| Formula | Space group | Case | Method | Density of states within about 0.4 eV of the Fermi level [states/eV per atom] |
|---|---|---|---|---|
| orthorhombic AlWO4 | Cmmm | Lu dopant on a W site (LuW), Lu doping level: 12.5% | r²SCAN+SOC | 0.056 |